First-principles data

At the r2SCAN+rVV10 level, Mg (10-10) on SrCaSn (101), fit 2 shows a shortest film–substrate distance of 2.91 angstrom and a potential step due to the interface dipole of 1.02 eV. At the r2SCAN+rVV10 level, PbI<sub>2</sub> (0001) [4H polytype] on RbPrSe<sub>2</sub> (0001) shows a work of separation per unit area of 0.177 J/m2, a shortest film–substrate distance of 3.81 angstrom and a potential step due to the interface dipole of 1.17 eV. According to r2SCAN+rVV10 with HSE06 band edges, InSb (111)A/hexagonal MoTe<sub>2</sub> (0001) has a band offset VBM(InSb) − VBM(MoTe<sub>2</sub>) of 0.867 eV. According to r2SCAN+rVV10 with HSE06 band edges, ZnSe (110)/CuInS<sub>2</sub> (101), fit 2 has a band offset VBM(ZnSe) − VBM(CuInS<sub>2</sub>) of -0.270 eV and a band offset CBM(ZnSe) − CBM(CuInS<sub>2</sub>) of 0.884 eV. According to r2SCAN+rVV10 with HSE06 band edges, Au (100) on Pb<sub>2</sub>O<sub>3</sub> (10-1) (remark: this method failed a lab check: a barrier's change between two metals on one substrate) has an n-type SBH of 0.576 eV and a p-type SBH of 1.41 eV. According to r2SCAN+rVV10 with HSE06 band edges, cubic CdS (110)/Sr<sub>2</sub>NI (10-14) has a band offset VBM(CdS) − VBM(Sr<sub>2</sub>NI) of -1.18 eV and a band offset CBM(CdS) − CBM(Sr<sub>2</sub>NI) of -1.87 eV. According to r2SCAN+rVV10, SrTa<sub>4</sub>O<sub>11</sub> (10-12) on Rh<sub>2</sub>S<sub>3</sub> (001), fit 2 has a work of separation per unit area of 0.992 J/m2, a shortest film–substrate distance of 1.65 angstrom and a potential step due to the interface dipole of -0.723 eV. According to r2SCAN+rVV10, the interface between TiAl (101) and Hf-terminated SrHfO<sub>3</sub> (010) (orthorhombic perovskite type) (remark: this method failed a lab check: a work of adhesion's change between two substrates) has an interface separation energy of 1.56 J/m2, an adhesion energy W<sub>ad</sub> (capped at twice the metal's surface energy) of 1.56 J/m2 and a contact angle θ of 104 °. According to r2SCAN+rVV10, Pm-3n Mo3Ge(111) on Pnma SrZnO2(001) has a shortest film–substrate distance of 1.94 angstrom and a potential step due to the interface dipole of 0.445 eV. At the r2SCAN+rVV10 level, Sr (10-11) on MgMoO<sub>4</sub> (110) (remark: this method failed a lab check: work of separation) shows a work of separation per unit area of 1.56 J/m2. According to r2SCAN+rVV10, RbTmO<sub>2</sub> (0001) on InBr (010) has a work of separation per unit area of 0.198 J/m2, a shortest film–substrate distance of 3.62 angstrom and a potential step due to the interface dipole of -1.84 eV. According to r2SCAN+rVV10, P63mc CdBr2(0001) on F-43m BeTe(111)B has a work of separation per unit area of 0.184 J/m2, a shortest film–substrate distance of 4.04 angstrom and a potential step due to the interface dipole of -0.0235 eV.